- PbGe5 [C2/m], (001) surface, 9.8 Å film: PBE+D3 density of states within about 0.2 eV of the Fermi energy 0.313 states/eV per atom
- Pt2SSe2Te [P3m1], sheet, 2 layers: vdW-DF-cx (remark: doubtful) electron work function 4.85 eV
- cubic Pb4SeTe3 [Pm-3m]: PBE0 (remark: doubtful: it includes the strain energy of another functional's geometry) enthalpy of mixing ΔH_mix from the Fm-3m end members PbSe and PbTe 28.75 meV/atom
- PbSiGe2 [Cm], (010) surface, 10.5 Å film: GGA-PBE mean NN distance 2.520 Å, slab thickness between the outermost nuclei 9.426 Å, closest atom–atom distance 2.398 Å